## ordered Ba$_{0.5}$Sr$_{0.5}$PbO$_3$ (P4/mmm)
SevenNet-l3i5 (machine-learned potential) results
atomic volume: 16.2 Å3/atom